Simulation summary

trigonal LiRaFeF6 in P312, (11-20) face, d_slab = 8.0 Å by HISS => maximum atom-resolved spin moment 4.308 μ_B
orthorhombic MnCoO4 in Imma, (1 1 0) face, d_slab = 8.0 Å by HISS => maximum atom-resolved spin moment 2.844 μ_B
BaGdAuSe3 in Cmcm by hybrid DFT (HSE06) => maximum atom-resolved spin moment 6.860 μ_B
monoclinic Fe2P2O7 in C2/m by optB88-vdW => maximum atom-resolved spin moment 3.642 μ_B